DFT results

[GLLB-SC] Pb2CaS3 (P-3m1) (remark: doubtful): CBM effective mass = 0.29 m0
[rVV10] BiSAt (No. 11): CBM effective mass = 0.19 m0
[r2SCAN+rVV10] CoAsS4 (C2/m): CBM effective mass = 2.12 m0
[DFT-PBEsol] SnZn4Te2Se3 (No. 8): CBM effective mass = 0.83 m0
[HSE12s] Sr2RuGaO6 (No. 225) (remark: not the ground state): CBM effective mass = 1.19 m0
[r2SCAN+SOC] Zn2Ge2P3As (C2) (remark: doubtful): CBM effective mass = 0.23 m0
[SCAN] PbMgSeTe (No. 160) (remark: doubtful): CBM effective mass = 0.23 m0
[DFT-r2SCAN] MgScInS4 (No. 74): CBM effective mass = 0.24 m0
[DFT-r2SCAN] In2Ga2AlAs2P3 (No. 8): CBM effective mass = 0.10 m0
[DFT-r2SCAN] Ga3AlSb2As2 (No. 25) (remark: doubtful): CBM effective mass = 0.14 m0
[AM05] Cd3Al3Sb2AsSe3 (No. 8): CBM effective mass = 0.09 m0
[DFT-r2SCAN] Cs2AgAs (No. 63) (remark: doubtful): CBM effective mass = 0.41 m0